DFT results

Crystal; Case; Method; Remark; Energy of the initial state relative to the neutral dangling bond alone, H2 in the gas and a hole at the valence edge of Si0.25Ge0.75 [eV]
threefold-coordinated Ge with two Si and one Ge neighbours and an unpaired dangling bond, near SiO₂ on relaxed Si₀.₂₅Ge₀.₇₅(001); 1.4 Å into the Si0.25Ge0.75 from interface 1, total charge +1, reaction: Ge-H + H on an anion → bare Ge + H2; r2SCAN; "one path at one site in one model; the reactants have a lower arrangement; the same calculation in HSE06 missed its lab check"; 0.72